Simulation summary

Compound & Space group & Case & Functional & Remark & Classical capture barrier from the configuration-coordinate curves (hole capture at charge +4) [eV] & Marcus capture barrier (hole capture at charge +4) [eV] \\
\hline
monoclinic HfO$_2$ & P2$_1$/c & $\mathrm{Te_{O}}$, O site with Hf coordination number 4 and average bond distance 2.20 Å, supercell moment 1 μB for charge +5, 0 μB for charge +4, metastable atomic arrangement for charge +5 & HISS & it has rearranged away from the named sites; one charge is never the lowest (negative U); an unsure charge correction; the host also self-traps holes; such barriers missed their lab check, and real ones can be far lower & 0.00 & 0.00 \\